Calculated properties

r²SCAN run on LiEu(SO4)2 [P-4n2] finished: electron occupation of the 2p subshell per oxygen atom = 4.8, normalized first moment of the occupied O 2p projected density of states about the VBM = -2.73 eV